Q: What does PBE+D3(BJ) give for Tl4Ga4SSe7 in P3m1, trigonal?
A: The enthalpy of formation is -0.32 eV per atom.

Q: What does r2SCAN meta-GGA give for a freestanding sheet of TaMoSe2S2?
A: The enthalpy of formation is -0.94 eV per atom.